First-principles data

r2SCAN predicts that ScAl2N3 [P63mc, No. 186] (+2.25% shear strain between [1-100] and [11-20]) has a lowest Γ-point phonon frequency excluding acoustic modes (imaginary reported as negative) of 72.92 1/cm, a relative permittivity ε_r (electronic contribution, averaged over directions) of 5.063 and a long-wavelength refractive index n_∞ averaged over polarisation directions of 2.250.

LDA gives Ga2NP [P-6m2] (on the lattice of Al2NP) (remark: doubtful) a density of states N(E) averaged over approximately E_F ± 0.2 eV of 0.046 states/eV per atom.

PET-OMat-S (machine-learned potential) predicts that ordered Sr0.5Ca0.5GaHF4 [I4/mmm, No. 139] (+2% biaxial strain in the (100) plane, other dimensions held) has an elastic strain energy of 5.566 meV atom⁻¹ and a mean in-plane stress σ_∥ (positive = tensile) of 2.981 GPa.

r2SCAN predicts that Bi2Os2O7 pyrochlore (+0.75% biaxial strain in the (001) plane) has a mean atomic volume of 12.8 Å³/atom.